Relaxed structures from a DFT study of Mo at the coincidence interface of Ir(111) with bcc Ta(110)

They can include metastable forms and reference structures, such as a clean host or a free molecule. Learned potentials proposed many of the starting structures, and made any amorphous part.

A periodic cell (Ir71MoTa40), relaxed in r2SCAN with the first 22 atoms held:
112
Lattice="-4.078 7.0634 0 -6.7967 -7.0634 0 -0.947 -0.6161 22.7645" pbc="T T T"
Ta -8.378 -6.227 19.543
Ta -6.576 -2.019 19.515
Ta -7.019 0.836 19.543
Ta -5.216 5.044 19.515
Ta -5.884 -4.932 19.557
Ta -8.95 -3.5 19.553
Ta -9.434 -0.747 19.55
Ta -3.997 -0.747 19.55
Ta -4.524 2.131 19.557
Ta -7.591 3.563 19.553
Ir -7.077 -4.745 21.827
Ir -8.327 -2.372 21.829
Ir -5.56 -2.445 21.777
Ir -2.89 -2.372 21.829
Ir -2.92 2.25 21.818
Ir -8.357 2.25 21.818
Ir -5.717 2.318 21.827
Ir -4.201 4.618 21.777
Ir -7.022 -0.145 21.869
Ir -1.585 -0.145 21.869
Ir -9.772 0.006 21.919
Ir -4.335 0.006 21.919
Ir -7.432 -4.964 1.339
Ir -8.76 -2.606 1.335
Ir -6.054 -2.575 1.313
Ir -3.322 -2.608 1.338
Ir -10.138 -0.253 1.337
Ir -4.701 -0.253 1.339
Ir -6.075 2.102 1.343
Ir -4.695 4.488 1.314
Ir -7.452 -0.215 1.358
Ir -2.015 -0.216 1.356
Ir -8.805 2.154 1.358
Ir -3.371 2.154 1.357
Ir -6.082 -5.725 3.534
Ir -7.418 -3.384 3.532
Ir -4.703 1.339 3.532
Ir -4.707 -3.362 3.559
Ir -8.785 -1.025 3.551
Ir -6.074 -1.017 3.555
Ir -3.353 -1.026 3.554
Ir -7.434 1.338 3.558
Ir -1.997 1.338 3.556
Ir -6.058 3.686 3.554
Ir -3.343 3.706 3.557
Ir -4.708 6.045 3.554
Ir -7.434 -6.505 5.768
Ir -8.78 -4.158 5.773
Ir -6.064 -4.165 5.764
Ir -10.143 -1.798 5.766
Ir -7.428 -1.795 5.778
Ir -4.709 -1.803 5.769
Ir -1.986 -1.805 5.774
Ir -8.78 0.531 5.778
Ir -6.089 0.546 5.785
Ir -3.357 0.535 5.761
Ir -7.426 2.907 5.772
Ir -4.699 2.898 5.765
Ir -7.416 -4.92 7.976
Ir -8.781 -2.551 7.985
Ir -6.056 -2.577 7.957
Ir -3.358 -2.573 7.975
Ir -10.169 -0.217 7.978
Mo -7.439 -0.247 8.02
Ir -4.748 -0.211 7.982
Ir -2.001 -0.246 8.004
Ir -8.747 2.059 7.966
Ir -6.067 2.136 7.972
Ir -3.344 2.068 7.963
Ir -4.67 4.467 7.962
Ir -4.666 -3.44 10.152
Ir -7.412 -3.298 10.217
Ir -6.108 -1.076 10.244
Ir -3.312 3.617 10.158
Ir -6.059 3.767 10.209
Ir -4.755 5.996 10.248
Ir -6.082 -5.687 10.277
Ir -8.886 -1 10.289
Ir -3.443 -0.999 10.297
Ir -7.369 1.319 10.255
Ir -1.929 1.305 10.255
Ir -4.734 1.37 10.277
Ta -7.443 -4.287 12.543
Ta -5.028 -2.713 12.534
Ta -10.955 0.051 12.531
Ta -5.511 0.051 12.535
Ta -8.579 1.475 12.535
Ta -3.138 1.481 12.527
Ta -6.078 2.778 12.543
Ta -3.675 4.355 12.533
Ta -7.879 -1.43 12.564
Ta -2.453 -1.432 12.569
Ta -5.937 -4.911 14.889
Ta -8.938 -3.492 14.863
Ta -6.476 -2.089 14.893
Ta -9.457 -0.67 14.898
Ta -4.021 -0.669 14.901
Ta -7.038 0.751 14.893
Ta -1.601 0.751 14.89
Ta -4.579 2.151 14.891
Ta -7.578 3.571 14.864
Ta -5.116 4.976 14.894
Ta -7.423 -4.202 17.194
Ta -5.002 -2.782 17.183
Ta -7.986 -1.364 17.189
Ta -2.547 -1.363 17.189
Ta -10.959 0.042 17.221
Ta -5.523 0.041 17.223
Ta -8.522 1.46 17.196
Ta -3.085 1.46 17.195
Ta -6.064 2.862 17.195
Ta -3.642 4.281 17.182

A periodic cell (Ir71MoTa40), relaxed in r2SCAN with the first 22 atoms held:
112
Lattice="-4.078 7.0634 0 -6.7967 -7.0634 0 -0.947 -0.6161 22.7645" pbc="T T T"
Ta -8.378 -6.227 19.543
Ta -6.576 -2.019 19.515
Ta -7.019 0.836 19.543
Ta -5.216 5.044 19.515
Ta -5.884 -4.932 19.557
Ta -8.95 -3.5 19.553
Ta -9.434 -0.747 19.55
Ta -3.997 -0.747 19.55
Ta -4.524 2.131 19.557
Ta -7.591 3.563 19.553
Ir -7.077 -4.745 21.827
Ir -8.327 -2.372 21.829
Ir -5.56 -2.445 21.777
Ir -2.89 -2.372 21.829
Ir -2.92 2.25 21.818
Ir -8.357 2.25 21.818
Ir -5.717 2.318 21.827
Ir -4.201 4.618 21.777
Ir -7.022 -0.145 21.869
Ir -1.585 -0.145 21.869
Ir -9.772 0.006 21.919
Ir -4.335 0.006 21.919
Ir -7.434 -4.963 1.343
Ir -8.76 -2.609 1.341
Ir -6.054 -2.579 1.312
Ir -3.324 -2.611 1.338
Ir -10.137 -0.253 1.337
Ir -4.704 -0.253 1.338
Ir -6.076 2.1 1.344
Ir -4.696 4.484 1.311
Ir -7.455 -0.215 1.355
Ir -2.016 -0.215 1.352
Ir -8.809 2.152 1.359
Ir -3.373 2.154 1.357
Ir -6.065 -1.014 3.535
Ir -2 1.324 3.536
Ir -4.722 6.048 3.532
Ir -6.077 -5.734 3.558
Ir -7.422 -3.376 3.554
Ir -4.71 -3.362 3.555
Ir -8.789 -1.028 3.553
Ir -3.353 -1.029 3.553
Ir -7.437 1.334 3.559
Ir -4.712 1.334 3.555
Ir -6.056 3.689 3.553
Ir -3.346 3.704 3.554
Ir -7.442 -6.514 5.77
Ir -6.064 -4.169 5.768
Ir -8.787 -4.149 5.778
Ir -10.135 -1.81 5.78
Ir -7.438 -1.814 5.783
Ir -4.714 -1.8 5.763
Ir -1.983 -1.801 5.767
Ir -8.794 0.534 5.769
Ir -6.08 0.548 5.774
Ir -3.351 0.532 5.769
Ir -7.424 2.906 5.772
Ir -4.702 2.898 5.76
Ir -7.439 -4.895 7.975
Mo -8.802 -2.576 8
Ir -6.049 -2.607 7.957
Ir -3.361 -2.572 7.98
Ir -7.458 -0.264 8.013
Ir -10.16 -0.246 7.979
Ir -4.753 -0.232 7.982
Ir -2.001 -0.244 8.005
Ir -8.769 2.083 7.96
Ir -3.325 2.091 7.955
Ir -6.053 2.153 7.976
Ir -4.674 4.446 7.96
Ir -4.676 -3.447 10.164
Ir -7.417 -3.303 10.204
Ir -3.327 3.619 10.165
Ir -6.066 3.766 10.208
Ir -6.082 -5.69 10.261
Ir -6.116 -1.073 10.259
Ir -8.878 -0.99 10.292
Ir -3.443 -1 10.287
Ir -7.367 1.308 10.264
Ir -1.926 1.309 10.267
Ir -4.728 1.369 10.259
Ir -4.75 5.995 10.253
Ta -7.426 -4.276 12.545
Ta -5.009 -2.684 12.535
Ta -10.942 0.063 12.528
Ta -5.51 0.068 12.531
Ta -8.567 1.504 12.529
Ta -3.13 1.496 12.528
Ta -6.066 2.797 12.543
Ta -3.648 4.377 12.542
Ta -7.872 -1.423 12.57
Ta -2.44 -1.415 12.564
Ta -5.931 -4.9 14.891
Ta -8.926 -3.483 14.863
Ta -6.467 -2.075 14.896
Ta -9.451 -0.658 14.9
Ta -4.015 -0.658 14.899
Ta -7.032 0.763 14.892
Ta -1.594 0.762 14.892
Ta -4.572 2.163 14.89
Ta -7.57 3.583 14.865
Ta -5.11 4.987 14.893
Ta -7.419 -4.197 17.196
Ta -4.998 -2.776 17.183
Ta -7.982 -1.357 17.189
Ta -2.544 -1.357 17.188
Ta -10.957 0.046 17.223
Ta -5.52 0.045 17.223
Ta -8.519 1.466 17.196
Ta -3.082 1.465 17.196
Ta -6.06 2.868 17.195
Ta -3.638 4.287 17.182

A periodic cell (Ir71MoTa40), relaxed in r2SCAN with the first 22 atoms held:
112
Lattice="-4.078 7.0634 0 -6.7967 -7.0634 0 -0.947 -0.6161 22.7645" pbc="T T T"
Ta -8.378 -6.227 19.543
Ta -6.576 -2.019 19.515
Ta -7.019 0.836 19.543
Ta -5.216 5.044 19.515
Ta -5.884 -4.932 19.557
Ta -8.95 -3.5 19.553
Ta -9.434 -0.747 19.55
Ta -3.997 -0.747 19.55
Ta -4.524 2.131 19.557
Ta -7.591 3.563 19.553
Ir -7.077 -4.745 21.827
Ir -8.327 -2.372 21.829
Ir -5.56 -2.445 21.777
Ir -2.89 -2.372 21.829
Ir -2.92 2.25 21.818
Ir -8.357 2.25 21.818
Ir -5.717 2.318 21.827
Ir -4.201 4.618 21.777
Ir -7.022 -0.145 21.869
Ir -1.585 -0.145 21.869
Ir -9.772 0.006 21.919
Ir -4.335 0.006 21.919
Ir -7.433 -4.967 1.343
Ir -8.759 -2.609 1.336
Ir -6.054 -2.577 1.312
Ir -3.319 -2.61 1.332
Ir -10.135 -0.253 1.338
Ir -4.699 -0.251 1.337
Ir -6.071 2.097 1.342
Ir -4.692 4.486 1.312
Ir -7.45 -0.215 1.357
Ir -2.012 -0.215 1.355
Ir -8.806 2.15 1.359
Ir -3.368 2.151 1.361
Ir -7.403 -3.37 3.528
Ir -3.347 -1.037 3.534
Ir -6.065 3.695 3.529
Ir -6.072 -5.733 3.555
Ir -4.703 -3.363 3.554
Ir -8.784 -1.031 3.554
Ir -6.065 -1.017 3.555
Ir -7.428 1.339 3.559
Ir -4.707 1.331 3.553
Ir -1.996 1.338 3.558
Ir -3.342 3.7 3.558
Ir -4.711 6.041 3.556
Ir -7.434 -6.518 5.77
Ir -8.795 -4.165 5.787
Ir -6.063 -4.166 5.761
Ir -10.145 -1.799 5.771
Ir -7.417 -1.81 5.769
Ir -4.7 -1.803 5.769
Ir -1.984 -1.808 5.769
Ir -8.785 0.534 5.771
Ir -6.074 0.551 5.767
Ir -3.352 0.553 5.79
Ir -7.415 2.911 5.766
Ir -4.69 2.893 5.773
Ir -7.43 -4.926 7.977
Ir -8.79 -2.579 7.976
Ir -6.047 -2.634 7.963
Ir -3.345 -2.572 7.977
Ir -10.171 -0.221 7.98
Ir -7.423 -0.23 8.003
Ir -4.726 -0.208 7.981
Ir -2.013 -0.221 8.009
Ir -8.763 2.085 7.96
Ir -6.047 2.134 7.977
Mo -3.325 2.082 7.977
Ir -4.658 4.426 7.961
Ir -4.658 -3.45 10.158
Ir -7.416 -3.302 10.215
Ir -6.107 -1.072 10.242
Ir -3.292 3.614 10.17
Ir -6.043 3.765 10.212
Ir -4.741 5.992 10.246
Ir -6.08 -5.697 10.269
Ir -8.869 -0.994 10.28
Ir -3.436 -1.002 10.296
Ir -7.357 1.3 10.272
Ir -1.917 1.296 10.263
Ir -4.722 1.36 10.256
Ta -7.441 -4.28 12.542
Ta -5.029 -2.693 12.527
Ta -10.946 0.058 12.534
Ta -5.525 0.057 12.529
Ta -8.576 1.496 12.531
Ta -3.147 1.492 12.523
Ta -6.083 2.789 12.542
Ta -3.673 4.369 12.546
Ta -7.892 -1.424 12.564
Ta -2.444 -1.421 12.565
Ta -5.938 -4.904 14.892
Ta -8.942 -3.484 14.863
Ta -6.477 -2.08 14.89
Ta -9.459 -0.662 14.902
Ta -4.024 -0.66 14.896
Ta -7.039 0.759 14.89
Ta -1.603 0.758 14.887
Ta -4.58 2.161 14.893
Ta -7.581 3.582 14.862
Ta -5.117 4.984 14.896
Ta -7.424 -4.198 17.195
Ta -5.004 -2.777 17.18
Ta -7.984 -1.36 17.19
Ta -2.548 -1.359 17.187
Ta -10.961 0.046 17.221
Ta -5.524 0.046 17.221
Ta -8.523 1.463 17.196
Ta -3.086 1.464 17.195
Ta -6.064 2.866 17.196
Ta -3.642 4.285 17.184

A periodic cell (Ir71MoTa40), relaxed in r2SCAN with the first 22 atoms held:
112
Lattice="-4.078 7.0634 0 -6.7967 -7.0634 0 -0.947 -0.6161 22.7645" pbc="T T T"
Ta -8.378 -6.227 19.543
Ta -6.576 -2.019 19.515
Ta -7.019 0.836 19.543
Ta -5.216 5.044 19.515
Ta -5.884 -4.932 19.557
Ta -8.95 -3.5 19.553
Ta -9.434 -0.747 19.55
Ta -3.997 -0.747 19.55
Ta -4.524 2.131 19.557
Ta -7.591 3.563 19.553
Ir -7.077 -4.745 21.827
Ir -8.327 -2.372 21.829
Ir -5.56 -2.445 21.777
Ir -2.89 -2.372 21.829
Ir -2.92 2.25 21.818
Ir -8.357 2.25 21.818
Ir -5.717 2.318 21.827
Ir -4.201 4.618 21.777
Ir -7.022 -0.145 21.869
Ir -1.585 -0.145 21.869
Ir -9.772 0.006 21.919
Ir -4.335 0.006 21.919
Ir -7.438 -4.964 1.341
Ir -8.762 -2.608 1.338
Ir -6.057 -2.575 1.311
Ir -3.323 -2.608 1.338
Ir -10.139 -0.254 1.339
Ir -4.701 -0.252 1.343
Ir -6.073 2.1 1.342
Ir -4.696 4.486 1.313
Ir -7.453 -0.218 1.354
Ir -2.016 -0.217 1.355
Ir -8.811 2.156 1.351
Ir -3.373 2.153 1.359
Ir -4.709 -3.372 3.535
Ir -7.447 1.345 3.533
Ir -1.989 1.346 3.536
Ir -6.076 -5.734 3.552
Ir -7.416 -3.371 3.553
Ir -8.787 -1.024 3.554
Ir -6.074 -1.015 3.554
Ir -3.355 -1.024 3.554
Ir -4.716 1.33 3.557
Ir -6.063 3.686 3.556
Ir -3.349 3.7 3.557
Ir -4.717 6.044 3.553
Ir -8.786 -4.159 5.771
Ir -6.063 -4.166 5.767
Ir -10.148 -1.798 5.773
Ir -7.427 -1.808 5.767
Ir -4.713 -1.794 5.777
Ir -1.993 -1.812 5.773
Ir -8.788 0.542 5.764
Ir -6.062 0.536 5.796
Ir -3.364 0.527 5.781
Ir -0.648 0.55 5.765
Ir -7.428 2.904 5.766
Ir -4.708 2.901 5.766
Ir -7.443 -4.942 7.977
Ir -8.792 -2.554 7.979
Ir -6.043 -2.603 7.962
Ir -3.376 -2.544 7.984
Ir -7.432 -0.25 8.003
Ir -10.177 -0.215 7.982
Mo -4.743 -0.21 7.992
Ir -2.012 -0.243 8.004
Ir -8.766 2.09 7.957
Ir -6.05 2.113 7.974
Ir -3.346 2.072 7.965
Ir -4.69 4.454 7.961
Ir -4.676 -3.444 10.164
Ir -7.432 -3.303 10.2
Ir -6.131 -1.072 10.243
Ir -3.32 3.626 10.161
Ir -6.068 3.767 10.206
Ir -6.09 -5.692 10.258
Ir -8.883 -0.993 10.299
Ir -3.453 -1 10.289
Ir -7.368 1.308 10.268
Ir -1.937 1.299 10.276
Ir -4.73 1.388 10.26
Ir -4.762 5.992 10.253
Ta -7.427 -4.271 12.539
Ta -5.011 -2.689 12.532
Ta -10.944 0.066 12.53
Ta -5.491 0.061 12.523
Ta -8.569 1.495 12.528
Ta -3.126 1.501 12.538
Ta -6.071 2.791 12.543
Ta -3.654 4.375 12.535
Ta -7.875 -1.418 12.57
Ta -2.437 -1.416 12.571
Ta -5.931 -4.901 14.889
Ta -8.928 -3.481 14.862
Ta -6.467 -2.078 14.895
Ta -9.451 -0.657 14.898
Ta -4.012 -0.66 14.899
Ta -7.027 0.76 14.887
Ta -1.592 0.76 14.892
Ta -4.572 2.164 14.892
Ta -7.569 3.58 14.861
Ta -5.109 4.987 14.895
Ta -7.417 -4.197 17.195
Ta -4.998 -2.777 17.182
Ta -7.981 -1.358 17.188
Ta -2.543 -1.358 17.191
Ta -10.955 0.045 17.223
Ta -5.519 0.046 17.222
Ta -8.517 1.465 17.194
Ta -3.081 1.466 17.196
Ta -6.059 2.866 17.196
Ta -3.639 4.287 17.183

A periodic cell (Ir71MoTa40), relaxed in r2SCAN with the first 22 atoms held:
112
Lattice="-4.078 7.0634 0 -6.7967 -7.0634 0 -0.947 -0.6161 22.7645" pbc="T T T"
Ta -8.378 -6.227 19.543
Ta -6.576 -2.019 19.515
Ta -7.019 0.836 19.543
Ta -5.216 5.044 19.515
Ta -5.884 -4.932 19.557
Ta -8.95 -3.5 19.553
Ta -9.434 -0.747 19.55
Ta -3.997 -0.747 19.55
Ta -4.524 2.131 19.557
Ta -7.591 3.563 19.553
Ir -7.077 -4.745 21.827
Ir -8.327 -2.372 21.829
Ir -5.56 -2.445 21.777
Ir -2.89 -2.372 21.829
Ir -2.92 2.25 21.818
Ir -8.357 2.25 21.818
Ir -5.717 2.318 21.827
Ir -4.201 4.618 21.777
Ir -7.022 -0.145 21.869
Ir -1.585 -0.145 21.869
Ir -9.772 0.006 21.919
Ir -4.335 0.006 21.919
Ir -7.432 -4.963 1.343
Ir -8.757 -2.61 1.337
Ir -6.053 -2.579 1.312
Ir -3.321 -2.611 1.337
Ir -10.138 -0.252 1.338
Ir -4.698 -0.252 1.337
Ir -6.074 2.102 1.341
Ir -4.694 4.487 1.316
Ir -7.454 -0.216 1.352
Ir -2.013 -0.215 1.355
Ir -8.806 2.152 1.36
Ir -3.368 2.155 1.358
Ir -8.777 -1.02 3.534
Ir -3.357 -1.021 3.535
Ir -4.713 1.319 3.532
Ir -6.071 -5.736 3.555
Ir -7.417 -3.376 3.553
Ir -4.701 -3.361 3.556
Ir -6.072 -1.022 3.552
Ir -7.429 1.34 3.559
Ir -1.999 1.336 3.562
Ir -6.052 3.688 3.551
Ir -3.346 3.703 3.556
Ir -4.709 6.043 3.555
Ir -7.44 -6.513 5.775
Ir -8.781 -4.162 5.767
Ir -6.058 -4.164 5.768
Ir -10.158 -1.806 5.785
Ir -7.428 -1.808 5.765
Ir -4.703 -1.793 5.765
Ir -1.975 -1.814 5.781
Ir -8.787 0.534 5.769
Ir -6.074 0.548 5.771
Ir -3.353 0.537 5.766
Ir -7.421 2.906 5.764
Ir -4.704 2.914 5.781
Ir -7.421 -4.928 7.974
Ir -8.804 -2.571 7.983
Ir -6.038 -2.61 7.96
Ir -3.354 -2.577 7.974
Ir -7.451 -0.264 8.006
Ir -1.989 -0.276 8.01
Ir -10.182 -0.227 7.984
Ir -4.73 -0.213 7.98
Ir -8.748 2.1 7.962
Ir -3.339 2.115 7.955
Ir -6.048 2.152 7.971
Mo -4.675 4.449 7.981
Ir -4.667 -3.443 10.165
Ir -7.411 -3.303 10.205
Ir -6.106 -1.068 10.243
Ir -3.29 3.618 10.175
Ir -6.064 3.767 10.207
Ir -4.742 5.999 10.246
Ir -6.079 -5.692 10.266
Ir -8.876 -0.996 10.3
Ir -3.429 -0.994 10.293
Ir -7.362 1.307 10.258
Ir -1.919 1.307 10.261
Ir -4.719 1.377 10.27
Ta -7.443 -4.277 12.54
Ta -5.027 -2.7 12.534
Ta -10.96 0.073 12.537
Ta -5.515 0.053 12.531
Ta -8.574 1.485 12.529
Ta -3.141 1.489 12.527
Ta -6.078 2.774 12.545
Ta -3.685 4.381 12.537
Ta -7.886 -1.431 12.568
Ta -2.454 -1.427 12.572
Ta -5.938 -4.908 14.89
Ta -8.941 -3.484 14.86
Ta -6.476 -2.084 14.895
Ta -9.462 -0.662 14.901
Ta -4.024 -0.665 14.902
Ta -7.037 0.753 14.89
Ta -1.604 0.758 14.891
Ta -4.579 2.156 14.891
Ta -7.579 3.573 14.863
Ta -5.12 4.98 14.9
Ta -7.423 -4.199 17.194
Ta -5.003 -2.781 17.182
Ta -7.987 -1.361 17.189
Ta -2.549 -1.362 17.19
Ta -10.961 0.043 17.222
Ta -5.524 0.042 17.223
Ta -8.522 1.461 17.196
Ta -3.085 1.462 17.196
Ta -6.063 2.863 17.196
Ta -3.643 4.284 17.184

A periodic cell (Ir71MoTa40), relaxed in r2SCAN with the first 22 atoms held:
112
Lattice="-4.078 7.0634 0 -6.7967 -7.0634 0 -0.947 -0.6161 22.7645" pbc="T T T"
Ta -8.378 -6.227 19.543
Ta -6.576 -2.019 19.515
Ta -7.019 0.836 19.543
Ta -5.216 5.044 19.515
Ta -5.884 -4.932 19.557
Ta -8.95 -3.5 19.553
Ta -9.434 -0.747 19.55
Ta -3.997 -0.747 19.55
Ta -4.524 2.131 19.557
Ta -7.591 3.563 19.553
Ir -7.077 -4.745 21.827
Ir -8.327 -2.372 21.829
Ir -5.56 -2.445 21.777
Ir -2.89 -2.372 21.829
Ir -2.92 2.25 21.818
Ir -8.357 2.25 21.818
Ir -5.717 2.318 21.827
Ir -4.201 4.618 21.777
Ir -7.022 -0.145 21.869
Ir -1.585 -0.145 21.869
Ir -9.772 0.006 21.919
Ir -4.335 0.006 21.919
Ir -7.43 -4.962 1.346
Ir -8.754 -2.609 1.337
Ir -6.053 -2.575 1.312
Ir -3.32 -2.608 1.336
Ir -10.135 -0.251 1.338
Ir -4.698 -0.251 1.341
Ir -6.072 2.099 1.344
Ir -4.691 4.487 1.308
Ir -7.449 -0.215 1.356
Ir -2.013 -0.212 1.353
Ir -8.805 2.152 1.359
Ir -3.367 2.151 1.357
Ir -4.69 -3.351 3.534
Ir -3.351 3.71 3.534
Ir -4.709 6.034 3.531
Ir -6.071 -5.73 3.556
Ir -7.411 -3.376 3.555
Ir -8.786 -1.027 3.557
Ir -6.067 -1.021 3.554
Ir -3.343 -1.02 3.555
Ir -7.435 1.339 3.559
Ir -4.706 1.335 3.555
Ir -1.992 1.341 3.556
Ir -6.055 3.687 3.551
Ir -7.436 -6.503 5.785
Ir -8.766 -4.165 5.782
Ir -6.072 -4.173 5.784
Ir -10.141 -1.799 5.765
Ir -7.421 -1.803 5.772
Ir -4.702 -1.801 5.772
Ir -1.978 -1.809 5.768
Ir -8.786 0.531 5.77
Ir -3.347 0.537 5.766
Ir -6.073 0.552 5.776
Ir -7.422 2.906 5.763
Ir -4.692 2.905 5.764
Mo -7.412 -4.923 7.983
Ir -8.765 -2.604 7.979
Ir -6.043 -2.621 7.963
Ir -3.36 -2.59 7.977
Ir -10.182 -0.186 7.983
Ir -7.437 -0.246 8.006
Ir -4.717 -0.195 7.981
Ir -1.993 -0.244 8.003
Ir -8.77 2.09 7.962
Ir -6.056 2.141 7.979
Ir -3.308 2.083 7.964
Ir -4.665 4.461 7.959
Ir -4.656 -3.446 10.17
Ir -7.404 -3.283 10.213
Ir -6.104 -1.059 10.245
Ir -3.292 3.624 10.163
Ir -6.045 3.768 10.203
Ir -4.743 6.001 10.248
Ir -6.068 -5.686 10.264
Ir -8.868 -0.991 10.293
Ir -3.436 -0.996 10.28
Ir -7.358 1.305 10.271
Ir -1.922 1.301 10.262
Ir -4.714 1.378 10.274
Ta -7.448 -4.299 12.538
Ta -5.046 -2.698 12.53
Ta -10.957 0.048 12.535
Ta -5.524 0.061 12.532
Ta -8.575 1.486 12.537
Ta -3.15 1.489 12.536
Ta -6.093 2.787 12.538
Ta -3.679 4.363 12.531
Ta -7.893 -1.43 12.572
Ta -2.459 -1.425 12.562
Ta -5.944 -4.909 14.891
Ta -8.942 -3.49 14.862
Ta -6.482 -2.085 14.896
Ta -9.465 -0.667 14.902
Ta -4.028 -0.665 14.897
Ta -7.043 0.755 14.891
Ta -1.606 0.754 14.892
Ta -4.586 2.157 14.89
Ta -7.586 3.575 14.862
Ta -5.123 4.98 14.893
Ta -7.425 -4.201 17.197
Ta -5.005 -2.78 17.183
Ta -7.989 -1.363 17.189
Ta -2.551 -1.362 17.188
Ta -10.963 0.042 17.223
Ta -5.526 0.042 17.222
Ta -8.525 1.462 17.196
Ta -3.087 1.462 17.196
Ta -6.065 2.864 17.194
Ta -3.645 4.283 17.182

A periodic cell (Ir71MoTa40), relaxed in r2SCAN with the first 22 atoms held:
112
Lattice="-4.078 7.0634 0 -6.7967 -7.0634 0 -0.947 -0.6161 22.7645" pbc="T T T"
Ta -8.378 -6.227 19.543
Ta -6.576 -2.019 19.515
Ta -7.019 0.836 19.543
Ta -5.216 5.044 19.515
Ta -5.884 -4.932 19.557
Ta -8.95 -3.5 19.553
Ta -9.434 -0.747 19.55
Ta -3.997 -0.747 19.55
Ta -4.524 2.131 19.557
Ta -7.591 3.563 19.553
Ir -7.077 -4.745 21.827
Ir -8.327 -2.372 21.829
Ir -5.56 -2.445 21.777
Ir -2.89 -2.372 21.829
Ir -2.92 2.25 21.818
Ir -8.357 2.25 21.818
Ir -5.717 2.318 21.827
Ir -4.201 4.618 21.777
Ir -7.022 -0.145 21.869
Ir -1.585 -0.145 21.869
Ir -9.772 0.006 21.919
Ir -4.335 0.006 21.919
Ir -7.429 -4.966 1.341
Ir -8.756 -2.611 1.338
Ir -6.051 -2.58 1.311
Ir -3.318 -2.611 1.337
Ir -10.133 -0.255 1.338
Ir -4.699 -0.256 1.335
Ir -6.072 2.098 1.341
Ir -4.692 4.486 1.311
Ir -7.449 -0.218 1.355
Ir -2.011 -0.217 1.357
Ir -3.368 2.149 1.361
Ir -8.804 2.151 1.357
Ir -6.066 -1.025 3.549
Ir -3.346 -1.032 3.549
Ir -4.708 1.329 3.547
Ir -1.993 1.333 3.544
Ir -6.053 3.684 3.549
Ir -3.341 3.702 3.55
Ir -6.065 -5.735 3.552
Ir -7.409 -3.378 3.551
Ir -4.7 -3.365 3.553
Ir -8.782 -1.03 3.553
Ir -7.431 1.335 3.554
Ir -4.706 6.038 3.551
Ir -8.777 -4.179 5.74
Ir -6.059 0.553 5.744
Ir -7.436 -6.516 5.755
Ir -6.056 -4.172 5.769
Ir -10.136 -1.805 5.764
Ir -7.42 -1.812 5.771
Ir -4.704 -1.806 5.769
Ir -1.978 -1.811 5.771
Ir -8.779 0.528 5.766
Ir -3.346 0.529 5.759
Ir -7.416 2.898 5.77
Ir -4.693 2.896 5.763
Ir -7.418 -4.929 7.976
Ir -8.79 -2.58 7.988
Ir -6.035 -2.622 7.967
Ir -3.347 -2.58 7.984
Ir -7.433 -0.258 8.019
Ir -10.155 -0.228 7.997
Ir -4.735 -0.22 7.975
Ir -1.995 -0.249 8.005
Ir -8.762 2.085 7.961
Ir -6.059 2.13 7.985
Ir -3.32 2.079 7.957
Ir -4.678 4.445 7.958
Ir -4.66 -3.451 10.168
Ir -7.425 -3.271 10.216
Mo -8.871 -0.99 10.178
Ir -3.299 3.616 10.165
Ir -6.044 3.772 10.211
Ir -6.062 -5.718 10.261
Ir -6.089 -1.073 10.253
Ir -3.428 -0.999 10.287
Ir -7.364 1.27 10.297
Ir -1.913 1.304 10.263
Ir -4.724 1.352 10.263
Ir -4.728 5.988 10.255
Ta -7.437 -4.257 12.54
Ta -5.027 -2.689 12.529
Ta -10.962 0.073 12.537
Ta -5.523 0.074 12.536
Ta -8.583 1.49 12.54
Ta -3.138 1.497 12.523
Ta -6.082 2.797 12.542
Ta -3.666 4.379 12.532
Ta -7.888 -1.401 12.585
Ta -2.452 -1.418 12.562
Ta -5.945 -4.897 14.893
Ta -8.945 -3.486 14.869
Ta -6.493 -2.067 14.879
Ta -9.463 -0.653 14.91
Ta -4.028 -0.656 14.897
Ta -7.039 0.778 14.907
Ta -1.606 0.762 14.895
Ta -4.577 2.166 14.888
Ta -7.581 3.588 14.867
Ta -5.119 4.993 14.896
Ta -7.425 -4.193 17.198
Ta -5.007 -2.774 17.181
Ta -7.989 -1.355 17.192
Ta -2.553 -1.357 17.19
Ta -10.962 0.047 17.223
Ta -5.524 0.046 17.225
Ta -8.525 1.471 17.201
Ta -3.087 1.467 17.195
Ta -6.065 2.869 17.194
Ta -3.645 4.288 17.185
